| Compound | Space group | Case | Theory | Result |
|---|---|---|---|---|
| C10H4Bi2S2 | P2_1/c, monoclinic | +2% (001) biaxial strain | r2SCAN+D3(BJ) | lattice constant a 3.600 Å; lattice constant b 9.145 Å; lattice constant c 16.17 Å; density 3.834 g/cm³; mean distance to the nearest neighbour 1.384 Å; shortest distance from S to its first shell of neighbours 1.708 Å |
| Cr6GaGe | Pm-3 | - | r2SCAN meta-GGA | lattice constant a 4.541 Å; density 8.056 g/cm³; mean distance to the nearest neighbour 2.334 Å; shortest distance from Ge to its first shell of neighbours 2.538 Å; longest distance from Ge to its first shell of neighbours 2.538 Å |
| CsAuZnSe2 | Cmme, orthorhombic | - | r2SCAN meta-GGA | lattice constant a 6.335 Å; lattice constant b 13.82 Å; lattice constant c 6.690 Å; density 6.274 g/cm³; mean distance to the nearest neighbour 2.716 Å |
| V3Zn2 | I4/mmm, tetragonal | under uniaxial strain of +1% in the [110] direction | r2SCAN meta-GGA | lattice constant a 2.530 Å; lattice constant c 20.88 Å; density 7.049 g/cm³; mean distance to the nearest neighbour 2.530 Å; shortest distance from V to its first shell of neighbours 2.530 Å; longest distance from V to its first shell of neighbours 2.775 Å |